Calculated properties

the reactant complex of the gas-phase reaction MoO2(acac)2 + SiH(NH2)3 → MoH(O)2(acac) + Si(NH2)3(OC(CH3)(CHC(O)(CH3))), singlet; second reactant: a molecular model of a hydride on nitride; surface modeled: silicon nitride; acac: acetylacetonate | r2SCAN-D4//ωB97X-D3(BJ) (remark: not checked against measurements) | enthalpy at 298 K relative to the separated reactants -30.4 kJ/mol
product complex of the gas-phase ligand exchange Ga(CH3)3 + Al(N(CH3)2)3 → Ga(N(CH3)2)(CH3)2 + Al(N(CH3)2)2(CH3), multiplicity = 1 | r2SCAN-D4//ωB97X-D3(BJ) (remark: not checked against measurements) | enthalpy at 298 K relative to the separated reactants -195.4 kJ/mol
the reactant complex of the gas-phase protolysis HfCl2F2 + HF → HfClF3 + HCl, singlet | PW6B95-D3(BJ)//ωB97X-D3(BJ) (remark: not checked against measurements) | enthalpy at 298 K relative to the separated reactants -32.0 kJ/mol
reactant complex of the gas-phase abstraction Ir(EtCp)(CO)2 + NH2 → Ir(cyclo[C(CHCH3)CHCHCHCH])(CO)2 + NH3, doublet state | PW6B95-D3(BJ)//ωB97X-D3(BJ) (remark: not checked against measurements) | enthalpy at 298 K relative to the separated reactants -19.5 kJ/mol
reactant-side complex (gas-phase protolysis, MoO(NH2)Cl3 + NH3 → MoO(NH2)2Cl2 + HCl), multiplicity = 1 | PBE0-D3(BJ)//ωB97X-D3(BJ) (remark: not checked against measurements) | enthalpy at 298 K relative to the separated reactants -85.0 kJ/mol
the reactant complex of the gas-phase ligand exchange Ta(CH3)F4 + Al(CH3)3 → Ta(CH3)2F3 + Al(CH3)2F, singlet | PBE0-D3(BJ)//ωB97X-D3(BJ) (remark: not checked against measurements) | enthalpy at 298 K relative to the separated reactants -40.1 kJ/mol
the product complex of the gas-phase protolysis NbH3Cl2 + H2 → NbH4Cl + HCl, singlet | PBE0-D3(BJ)//ωB97X-D3(BJ) (remark: not checked against measurements) | enthalpy at 298 K relative to the separated reactants 145.6 kJ/mol
intermediate complex in the gas-phase oxidative addition reaction of Ru(CO)3 with GeH4 yielding RuH(GeH3)(CO)3, spin multiplicity 1, containing both the breaking and the forming bonds | r2SCAN-D4//ωB97X-D3(BJ) (ωB97X-V for some structures) (remark: not checked against measurements) | enthalpy at 298 K relative to the separated reactants -119.7 kJ/mol
reactant adduct in the vapor-phase ligand-exchange step RhF6 + In(CH3)3 → Rh(CH3)F5 + In(CH3)2F, quartet electronic state | PBE0-D3(BJ)//ωB97X-D3(BJ) (remark: not checked against measurements) | enthalpy at 298 K relative to the separated reactants -343.6 kJ/mol
reactant adduct in the vapor-phase ligand-exchange step Nb(CH3)2F3 + Al(CH3)3 → Nb(CH3)3F2 + Al(CH3)2F, multiplicity = 1 | PBE0-D3(BJ)//ωB97X-D3(BJ) (remark: not checked against measurements) | enthalpy at 298 K relative to the separated reactants -34.6 kJ/mol
intermediate of the gas-phase ligand exchange Mo(CH2CHCH2)Cp(CO)2 + SiH3N(CH3)2 → Mo(N(CH3)2)Cp(CO)2 + SiH3CH2CHCH2, off-path singlet with both the original and the newly formed bonds | r2SCAN-D4//ωB97X-D3(BJ) (remark: not checked against measurements) | enthalpy at 298 K relative to the separated reactants 126.4 kJ/mol
reactant adduct in the vapor-phase ligand-exchange step ZrHCl3 + AlH3 → ZrH2Cl2 + AlH2Cl, multiplicity = 1 | PBE0-D3(BJ)//ωB97X-D3(BJ) (remark: not checked against measurements) | enthalpy at 298 K relative to the separated reactants -165.0 kJ/mol